Calculated properties

According to PBEsol on rescaled r²SCAN geometries, the bound O–vacancy pair, with the vacancy on the Co site, in cobalt disilicide (CoSi₂) (Fm-3m) (O next to 2 Si, including the vacancy's formation, O taken from O2 gas, removed Co referred to the pure element) (remark: not checked against measurements) has a dissolution energy neglecting zero-point vibrations of 0.16 eV and an energy of dissolution (r2SCAN ZPVE included) of 0.18 eV.
At the r2SCAN level, an interstitial Ti solute atom in hydrogen-containing amorphous silicon nitride (SiN:H, 20% H) (charge 0, mean over cells' lowest sites) (remark: not checked against measurements; the glass is a bond-switching model) shows a solution energy with bulk titanium as the reference state of -0.54 eV and an E_sol vs. isolated Ti atom of -5.19 eV.
According to r2SCAN, the point defect Mnᵢ in iridium monosilicide (IrSi) (Pnma) (remark: not checked against measurements) has an E_sol(Mn) vs. bulk Mn of 1.55 eV.
At the PBEsol on r²SCAN geometries level, an added Nb atom in a-Ti₃₇Al₂₇C₃₆ (relaxed from the largest voids, mean over sites) (remark: not checked against measurements; a learned potential made the glass; an estimate, as the glass settled further at some sites) shows a solution energy with bulk niobium as the reference state of 0.00 eV.
At the r2SCAN level, an extra Sr atom in OSG (SiCOH) with a CH3:Si ratio of 1:3 (charge +2, Fermi level at mid-gap, mean over cells' lowest sites) (remark: not checked against measurements; the glass is a bond-switching model) shows a solution energy with bulk strontium as the reference state of -1.63 eV and an E_sol vs. isolated Sr atom of -3.46 eV.
According to r2SCAN, the point defect Al_N in tantalum mononitride (TaN) (P-62m) (remark: not checked against measurements; may not be converged with the cell's size) has a dissolution energy of Al with bulk Al and N₂ as reference states of 9.14 eV.
According to r2SCAN, the point defect Osᵢ in titanium mononitride (TiN) (Fm-3m) (remark: not checked against measurements) has an E_sol(Os) vs. bulk Os of 11.06 eV.
At the rev-vdW-DF2 on r²SCAN+rVV10 geometries level, one Ar atom in LaAlO₃ glass (at one cell's lowest site, centred 2.21 Å from the nearest atom of the undisturbed glass, closest contact Ar to O 2.76 Å) (remark: not checked against measurements; a learned potential made the glass; bonds of the glass change) shows an E(host + dissolved gas) − E(host) − E(free gas) of 1.23 eV.
At the RPBE on r²SCAN geometries level, an extra Si atom in amorphous Ta2N (relaxed from the largest voids, mean over sites) (remark: not checked against measurements; a learned potential made the glass; the glass settled further at some sites; an estimate, as the glass settled further at some sites) shows a solution energy with bulk silicon as the reference state of -0.26 eV.
According to RPBE on r²SCAN geometries, Ca on Sc's site in Al3Sc (Pm-3m) (remark: not checked against measurements) has a solution energy of Ca relative to bulk Ca and bulk Sc of 1.36 eV.
According to r²SCAN+rVV10 on rescaled r²SCAN geometries, interstitial F in Zr (P63/mmc) (most stable site, F next to 6 Zr, F taken from HF with release of H2) (remark: not checked against measurements) has a dissolution energy neglecting zero-point vibrations of -1.52 eV and an energy of dissolution (r2SCAN ZPVE included) of -1.59 eV.
According to r2SCAN, the point defect Cᵢ in molybdenum mononitride (MoN) (Pnma) (most stable site, C takes a site of N and pushes that atom out, C next to 6 Mo, host N displaced off the lattice sites, C taken from CH4 with release of H2) (remark: not checked against measurements; the defect's cell may have distorted, which slightly raises its energy) has a dissolution energy neglecting zero-point vibrations of 4.64 eV and a zero-point-corrected energy of solution ΔE_sol of 4.09 eV.
According to RPBE on r²SCAN geometries, interstitial Ta in TiAlN2 (I41/amd) (an ordered alloy) (remark: not checked against measurements; it pushes an atom of Al off its site) has an E_sol(Ta) vs. bulk Ta of 8.14 eV.
At the RPBE on r²SCAN geometries level, the point defect Osᵢ in titanium monocarbide (TiC) (Fm-3m) (remark: not checked against measurements) shows an E_sol(Os) vs. bulk Os of 8.32 eV.
According to DD-PBE0 on r²SCAN geometries, an added Zn atom in a-Na₂Si₂O₅ (charge +1, Fermi level at mid-gap, mean over cells' lowest sites) (remark: not checked against measurements; a learned potential made the glass) has an E_sol vs. isolated Zn atom of -0.97 eV.
According to r2SCAN, an added Co atom in a-AlN (charge 0, mean over cells' lowest sites) (remark: not checked against measurements; a learned potential made the glass) has a solution energy with bulk cobalt as the reference state of 1.72 eV and an E_sol vs. isolated Co atom of -2.91 eV.